First-principles data

2H-aluminum nitride, O_N-V_N associate, charge state -1, Cs symmetry
functional: DFT-r2SCAN
average distance between the defect O atom and 2 neighboring Al atoms: 1.821 Å
net integrated spin magnetization: 1 μB